| compound | symmetry | case | method | remark | result |
|---|---|---|---|---|---|
| GaAs | #216 | Cu_i at the Ga core of the perfect 60° dislocation, Burgers vector 1/2⟨110⟩, line along ⟨110⟩, glide plane (111), core structure: glide set, with a 5/7 ring and a single period, one defect per 16.0 Å of line | HSE06 on r²SCAN geometries | the same calculation in r2SCAN missed its lab check in Si; includes the potential of a charged line, which depends on the cell | defect–dislocation interaction energy, attraction counted as positive, Fermi energy 0.17 eV above the valence band edge 0.21 eV; defect–dislocation interaction energy, attraction counted as positive, Fermi energy 1.08 eV above the valence band edge 1.19 eV |
| SiC | #186 | C in an interstitial site at the Si core of the sessile vacancy-type Frank partial, 4H polytype, b = 1/4[0001], line direction ⟨11-20⟩, fault plane (0001), lowest-energy core found, one defect every 12.3 Å along the line | HSE06 on r²SCAN geometries | the same calculation in r2SCAN missed its lab check in Si; may include the metastable core's own relaxation | E$_{b}$ to the dislocation (q = 0, E$_{b}$ > 0 attractive) 5.70 eV; E$_{b}$ to the dislocation (q = +2, E$_{b}$ > 0 attractive) 5.41 eV; E$_{b}$ to the dislocation (q = -1, E$_{b}$ > 0 attractive) 6.28 eV |